amorphous HfO2 with 6.7 F atoms/nm², C atom (bonded to 3 H and Si; one of 2 alike) of intact adsorbed SiMe2(NMe2)2, areal coverage of 0.84 per square nanometer by r²SCAN ΔSCF on r²SCAN+rVV10 geometries (remark: not checked against measurements; one small patch, and a learned potential made the glass; the surface is metastable, as it has a lower form) -> C 1s XPS chemical shift vs. C bonded to 3 H and one Si in gas-phase BDMADMS 0.93 eV, initial-state shift ΔE_init(C 1s) relative to C bonded to 3 H and Si in a free SiMe2(NMe2)2 molecule 1.85 eV, ΔE_final(C 1s) (screening part of the BE shift, vs C bonded to 3 H and Si in gas-phase SiMe2(NMe2)2) -0.92 eV
alpha-quartz silica, defect pair of a C-for-O substitution and a Li interstitial (C(O)–Li(i)), charge -1, atom: C with 3 Si at 1.75 to 1.77 Å, part of the defect by PBEsol ΔSCF on r²SCAN geometries (remark: such values missed their lab check) -> ΔEB(C 1s) relative to C_Si (q = 0) -10.95 eV
adsorbate-free Ru (0001) facet, C atom (in C14H17Ru; bonded to H, 2 C and Ru; one of 5 alike) of the adsorbed product of the step Ru(EtCp)2 → C14H17Ru* + H* (Ru(EtCp)2 dissociates at a C-H bond of an ethyl's CH3), areal coverage of 0.99 per square nanometer by r²SCAN ΔSCF on r²SCAN+rVV10 geometries (remark: not checked against measurements; the product may have lower forms; the hole is probably overscreened in this small cell; a charge-transfer final state, so the main line may lie higher) -> core-level C 1s binding-energy shift (relative to C bonded to H, 2 C and Ru in gaseous Ru(EtCp)2, the lower in binding energy of 2 such, after adding the adsorbate-free surface's work function) 0.67 eV, initial-state part of the C 1s shift (relative to C bonded to H, 2 C and Ru in gaseous Ru(EtCp)2, the lower in binding energy of 2 such, after adding the adsorbate-free surface's work function) 2.24 eV, final-state (screening) part of the C 1s shift (relative to C bonded to H, 2 C and Ru in gaseous Ru(EtCp)2, the lower in binding energy of 2 such, after adding the adsorbate-free surface's work function) -1.57 eV
amorphous Al2O3 surface at a coverage of 7.2 OH per nm², C atom (bonded to 3 H and C; one of 8 alike) of intact adsorbed Hf(NEt2)4, areal coverage of 0.45 per square nanometer by r²SCAN ΔSCF on r²SCAN+rVV10 geometries (remark: not checked against measurements; one small patch, and a learned potential made the glass; the surface is metastable, as it has a lower form; at best metastable, as a reacted form is lower) -> core-level C 1s binding-energy shift (relative to C bonded to 3 H and C in gaseous Hf(NEt2)4) -0.90 eV, initial-state part of the C 1s shift (relative to C bonded to 3 H and C in gaseous Hf(NEt2)4) -0.26 eV, final-state (screening) part of the C 1s shift (relative to C bonded to 3 H and C in gaseous Hf(NEt2)4) -0.64 eV
surface-hydroxylated m-ZrO2(-111) (4.5 OH_br/nm²), C atom (bonded to H, 2 C and Hf; one of 8 alike) of intact adsorbed Hf(MeCp)2Me(OMe), areal coverage of 0.75 per square nanometer by r²SCAN ΔSCF on r²SCAN+rVV10 geometries (remark: not checked against measurements) -> core-level C 1s binding-energy shift (relative to C bonded to H, 2 C and Hf in gaseous Hf(MeCp)2Me(OMe), a mean over 8 such atoms) -0.67 eV, initial-state part of the C 1s shift (relative to C bonded to H, 2 C and Hf in gaseous Hf(MeCp)2Me(OMe), a mean over 8 such atoms) 0.30 eV, final-state (screening) part of the C 1s shift (relative to C bonded to H, 2 C and Hf in gaseous Hf(MeCp)2Me(OMe), a mean over 8 such atoms) -0.97 eV
clean β-Si3N4(0001) slab, C atom (bonded to 3 H and N; C-N 1.50 Å; one of 3 alike) of intact adsorbed Hf(NEtMe)4, areal coverage of 0.67 per square nanometer by HSE06 ΔSCF on r²SCAN+rVV10 geometries (remark: not checked against measurements; the surface is metastable, as it has a lower form; partly dissociated, with a bond stretched by over 18%) -> carbon 1s core-electron binding-energy shift relative to C bonded to 3 H and N in gaseous Hf(NEtMe)4, averaged over 4 such atoms 0.37 eV
adsorbate-free Mo (110) facet, C atom (in C4H12N2Ti; bonded to 3 H and N; C-N 1.44 Å) of the adsorbed product of the step Ti(NMe2)3* → Ti(NMe2)2* + NMe2* (earlier: Ti(NMe2)4 dissociates at its bond to NMe2), areal coverage of 0.89 per square nanometer by RPBE ΔSCF on r²SCAN+rVV10 geometries (remark: not checked against measurements; the product may have lower forms; the hole is probably overscreened in this small cell) -> core-level C 1s binding-energy shift (relative to C bonded to 3 H and N in gaseous Ti(NMe2)4, a mean over 8 such atoms, after adding the adsorbate-free surface's work function) -0.70 eV